HSE06-D3//r2SCAN+rVV10 gives AlEt3 adsorbed on hydroxylated α-Al2O3(0001), with 15.3 bridging OH per nm² (molecular adsorption, coverage 0.73 nm⁻²) (remark: not checked against measurements; counts from the monomer, though the vapour can be largely dimers) an adsorption energy (negative if bound) of -1.90 eV.
ωB97M-V//r2SCAN+rVV10 predicts that H<sub>2</sub>Se adsorbate on non-crystalline SiO<sub>2</sub> with an areal density of 4.1 OH groups per nm² (molecular adsorption, coverage 0.69 nm⁻²) (remark: the same calculation in r2SCAN+rVV10 missed its lab check; one small patch, and a learned potential made the glass; the surface is metastable, as it has a lower form) has an adsorption energy (negative if bound) of -0.47 eV.
optB88-vdW//rev-vdW-DF2 gives H<sub>2</sub>* on H-precovered Ru(0001), 7.9 H nm⁻² (in-plane cell area 1.02 nm²) (remark: the same calculation in rev-vdW-DF2 missed its lab check on clean surfaces) an adsorption energy (negative if bound) of -0.45 eV.
r2SCAN+rVV10 gives Cl on F-saturated Si(100)-2×1 (one F per dimer atom) (surface concentration 0.85E14 cm-2) (remark: not checked against measurements; a bond of the surface opens) an adsorption energy (negative if bound) of -2.55 eV and an adsorption energy (against half a free Cl2 molecule) of -1.24 eV.
RPBE-D3//r2SCAN+rVV10 gives AlCl3 adsorbed on aminated monoclinic HfO2(001), with 3.8 bridging NH2 and 3.8 bridging OH per nm² (coverage 0.95 per nm², intact) (remark: not checked against measurements; counts from the monomer, though the vapour can be largely dimers; the surface is metastable, as it has a lower form) an adsorption energy (negative if bound) of -2.18 eV.
rev-vdW-DF2 predicts that CO adsorbed on Mo(110), with half a layer of O in threefold hollows (2×1) (coverage 0.89 per nm², intact) (remark: not checked against measurements) has an adsorption energy (negative if bound) of -1.27 eV.
rev-vdW-DF2 gives SiF2(CH3)2 adsorbed on W(110) (remark: this method missed its lab check) an adsorption energy (negative if bound) of -0.44 eV and a formation energy (against CH4(g), SiH4(g), HF(g) and H2(g)) of -2.76 eV.
ωB97M-V//r2SCAN+rVV10 gives AlCl3 on Ge(100)-(2×1) bearing a SH–H pair on every dimer in the same-side (non-alternating) arrangement along the row (coverage 0.78 × 10¹⁴ cm⁻², molecular state) (remark: not checked against measurements; counts from the monomer, though the vapour can be largely dimers) an adsorption energy (negative if bound) of -1.29 eV.